Computed values

r2SCAN run on AuCsSi [#71] finished: density = 5.59 g cm⁻³, decomposition energy (negative if stable) = 88 meV per atom, cohesive energy per atom = 3.17 eV/atom, DOS at E_F = 0.27 per eV per atom
r²SCAN+rVV10 run on LiGe2SbTe4 [#65] finished: density = 6.03 g cm⁻³, decomposition energy (negative if stable) = 32 meV per atom, cohesive energy per atom = 3.08 eV/atom